Calculated properties

Ge_Ta substitutional defect in amorphous Cu50Ta50, mean over sites
functional: PBEsol on r2SCAN geometries
remark: not checked against measurements; a learned potential made the glass; only 1 site gave a value; sites were chosen for an easy hop of the host's atom
binding energy to a neighboring Ta vacancy (positive = attractive): -0.18 eV
activation barrier for a jump into an adjacent vacant Ta site: 0.27 eV

Si_Ta substitutional defect in amorphous TaC, mean over sites
functional: PBEsol on r2SCAN geometries
remark: not checked against measurements; a learned potential made the glass; some hops differ from the host atom's; only 1 site gave a value; sites were chosen for an easy hop of the host's atom
binding energy to a neighboring Ta vacancy (positive = attractive): 0.47 eV
vacancy-hop activation energy relative to Ta self-diffusion (migration barrier difference minus binding energy): -2.00 eV

Ga_Ta substitutional defect in amorphous TaB2, mean over sites
functional: PBEsol on r2SCAN geometries
remark: not checked against measurements; a learned potential made the glass; only 2 sites gave a value; sites were chosen for an easy hop of the host's atom
binding energy to a neighboring Ta vacancy (positive = attractive): 0.36 eV

Nb_Ta substitutional defect in amorphous Ta4N, mean over sites
functional: RPBE on r2SCAN geometries
remark: not checked against measurements; a learned potential made the glass; sites were chosen for an easy hop of the host's atom
binding energy to a neighboring Ta vacancy (positive = attractive): 0.04 eV
activation barrier for a jump into an adjacent vacant Ta site: 0.63 eV
vacancy-hop activation energy relative to Ta self-diffusion (migration barrier difference minus binding energy): -0.17 eV

Zr_Ta substitutional defect in amorphous Cu50Ta50, mean over sites
functional: RPBE on r2SCAN geometries
remark: not checked against measurements; a learned potential made the glass; only 1 site gave a value; sites were chosen for an easy hop of the host's atom
binding energy to a neighboring Ta vacancy (positive = attractive): 0.75 eV